{"compound": "bixbyite In2O3", "system": "substitutional lithium impurity at the indium site (Li_In), charge -1, spin 1/2, on the In site with 6 O at a mean 2.19 Å, about C1 symmetry, nucleus: In with 6 O at 2.13 to 2.26 Å, 2.26 Å from the atom with the most spin", "method": "PBEsol on HSE06 geometries", "remark": "this charge is never the stable one; the isotropic part lacks core polarization", "isotropic hyperfine coupling constant a_iso for ¹¹⁵In [MHz]": -74.7, "axial component of the ¹¹⁵In hyperfine tensor, (A∥ − a_iso)/2 [MHz]": -2.24}
{"compound": "InGaZnO4", "space_group": "P2/m", "system": "complex formed by fluorine in an interstitial position and fluorine in an interstitial position (F_i–F_i), Ga and Zn ordered in rows, charge -1, spin 1/2, about Cs symmetry, nucleus: In with 6 O at 2.15 to 2.24 Å, 4.58 Å from the atom with the most spin, mean of 2 alike", "method": "DD-PBE0 on HSE06 geometries", "remark": "this charge is never the stable one; the isotropic part lacks core polarization", "isotropic hyperfine coupling constant a_iso for ¹¹⁵In [MHz]": -10.7, "axial component of the ¹¹⁵In hyperfine tensor, (A∥ − a_iso)/2 [MHz]": 1.76}
{"compound": "Si", "system": "complex formed by a substitutional indium impurity and a vacancy (In_Si–V_Si), charge 0, spin 1/2, about C2h symmetry, nucleus: In with 6 Si at 2.85 to 2.87 Å, part of the defect, 2.85 Å from the atom with the most spin", "method": "PBEsol on HSE06 geometries", "remark": "sensitive to the k-mesh; the isotropic part lacks core polarization", "isotropic hyperfine coupling constant a_iso for ¹¹⁵In [MHz]": -149, "axial component of the ¹¹⁵In hyperfine tensor, (A∥ − a_iso)/2 [MHz]": -0.54}
{"compound": "zinc-blende InP", "space_group": "F-43m", "system": "vacancy of P, charge +2, spin 1/2, about C3v symmetry, nucleus: In with 3 P at 2.51 Å, with the most spin, mean of 3 alike", "method": "PBEsol on HSE06 geometries", "remark": "this charge is never the stable one; the isotropic part lacks core polarization", "isotropic hyperfine coupling constant a_iso for ¹¹⁵In [MHz]": 108, "axial component of the ¹¹⁵In hyperfine tensor, (A∥ − a_iso)/2 [MHz]": 41.3}